Calculated properties

Q: What does r²SCAN+rVV10 give for In3Ga3As2Sb4 (P3m1) (remark: doubtful: it includes the strain energy of another functional's geometry)?
A: The ΔEf is -0.21 eV per atom.

Task: estimate the WC result for BaGe2Sn3 (P6/mmm).
Answer: density of states within about 0.2 eV of the Fermi energy 0.469 states/eV per atom